Computed values

formula	symmetry	system	functional	surface energy [J m⁻²]
Zn2SnSiAs4	I-42m	(001) surface, ending in half a plane of Zn over 2 As	r²SCAN	0.61
Sr2Ir	Fm-3m	(110) surface, ending in half a plane of Sr2Ir over Sr2Ir	r²SCAN	0.63